Simulation summary

r²SCAN+rVV10 run on ScAlSe3 (Pnma) finished: atomic volume = 25.7 Å³/atom
r2SCAN run on Sc3ZnIn2 (P4/mmm, tetragonal) finished: electric field gradient Vzz at Zn = 2.97 ×10²¹ V/m², EFG asymmetry parameter η at the Zn site = 0.00, magnitude of the Zn quadrupole coupling constant = 8.76 MHz, highest zero-field quadrupole resonance frequency of the Zn nuclei = 2.63 MHz, electric field gradient Vzz at In = -6.44 ×10²¹ V/m², EFG asymmetry parameter η at the In site = 0.00